First-principles data

Within PET-OMAD-S (machine-learned potential), B2NP in P-4m2 is found to have a cell volume per atom of 8.5 A^3/atom. HfTi2C2 in R-3m was studied in r²SCAN-L (remark: doubtful: it includes the strain energy of another functional's geometry), where its enthalpy of formation equals -0.86 eV/atom. Within DFT (PBEsol), VPt2Ni2 in C2/m is found to have an enthalpy of formation of -0.34 eV/atom. ZrNb2Al in P4/mmm was studied in DFT (r2SCAN), where its ρ_0 × λ (∥ c) equals 8.378 10⁻¹⁶ Ω m². In experiments on MnSi (P213), the ordered moment is 0.4 μB (B20, for Mn, approximate, helical ordered state). FeSi-type MnSi was studied in DFT (LDA), where its density of states within about 0.2 eV of the Fermi energy equals 0.832 states/eV per atom, its electron spin polarization in an energy window around E_F equals -19.20 % and its maximum spin magnetic moment on a single atom equals 1.225 μ_B. ordered Hg0.5Zn0.5SnBi2 in I-4 was studied in mBEEF (remark: doubtful: it includes the strain energy of another functional's geometry), where its enthalpy of formation equals 0.04 eV/atom. BaP2O6 in P-31m (on the lattice of RaP2O6) was studied in DFT (PBEsol), where its static k value equals 11.7. ordered Al0.6Ga0.4P0.2As0.8 in Imm2 (under 2 GPa pressure) was studied in PBEsol+D3, where its cell volume per atom equals 21.8 A^3/atom. FeBr4 in Cmmm was studied in hybrid DFT (HSE06), where its maximum spin magnetic moment on a single atom equals 2.735 μ_B. Within DFT (r2SCAN), Sr2PtO4 in Imma is found to have a calculated density of 6.436 g/cc, an average distance from each atom to its closest neighbor of 2.137 angstrom, an a-axis lattice constant of 6.526 angstrom, a length of lattice vector b of 6.938 angstrom, a unit cell dimension c of 9.901 angstrom and an avg. 1NN shell distance (Sr site) of 2.434 angstrom. ScGeSe3 in Cmc2_1 (+1% isotropic strain within the (010) plane) was studied in r²SCAN+rVV10, where its cell volume per atom equals 24.2 A^3/atom. Within mTASK, W2CrSe4Te2 in P3m1 (remark: not the ground state; doubtful) is found to have an average electron effective mass of 1.63 m0.